First-principles data

r2SCAN predicts that Yb7Al5Ge8 in C2/m has a cell volume per atom of 21.1 A^3/atom.

r2SCAN predicts that BaLaIn2Sn2 in P-3m1, trigonal has a reflectivity at 450 nm of 48 %, a reflectivity at 550 nm of 47 %, a reflectivity at 633 nm of 46 % and a reflectivity at 650 nm of 46 %.

r²SCAN+U gives Sc3VO6 in R-3, rhombohedral an ab-plane effective electron mass of 22 m₀ and a conduction-band effective mass along c of 21 m₀.

r2SCAN predicts that Sc2WMoC3 in Cm, monoclinic has an average interband ε₂ between 800 and 2500 nm of 34.

r²SCAN+rVV10 gives Ba2Ca2BiAsO in I4mm, tetragonal an average electron effective mass of 0.22 m₀.

r²SCAN+rVV10 predicts that RbKTlCl3 in P21/m, monoclinic has a size of the K NMR quadrupolar coupling CQ of 1.81 MHz, a position of the highest-frequency peak in the potassium NQR spectrum of 0.905 MHz, an electric field gradient Vzz at Tl of 8.41 ×10²¹ V/m² and an asymmetry parameter η of the Tl EFG tensor of 0.54.

r2SCAN gives Ca2Pt4InGa3 in P-4m2 (remark: metallic, and in good metals electrons carry most of the heat) a K/μ of 3.82, a longitudinal speed of sound of 3.88 km s⁻¹, a transverse sound velocity of 1.71 km s⁻¹, a mean sound speed of 1.93 km s⁻¹, a characteristic Debye temperature Θ of 214 K and a minimum lattice thermal conductivity κ_min of 0.56 W/mK.

r²SCAN+rVV10 gives C11H11FO2 in P21, monoclinic an electron effective mass mn* (density of states) of 10 m₀, a conduction band effective density of states Nc at 300 K of 8.1e+20 per cm³, an E_CB2 − E_CB1 of 0.23 eV, a hole effective mass of 29 m₀, a m*_DOS,h of 21 m₀ and an effective valence band density of states (300 K) of 2.4e+21 per cm³.